Simulation summary

| compound | system | theory | remark | quadrupole coupling C_Q of ¹⁷O [MHz] |
|---|---|---|---|---|
| amorphous InGaZnO4 of low density (4.75 g/cm³) | O atom (bonded to 2 Ga and 1 Zn at 1.80 to 2.01 Å), defect-free, quenched sample 4 | HSE06 on r2SCAN geometries | such values missed their lab check; a learned potential made the glass | 4.07 |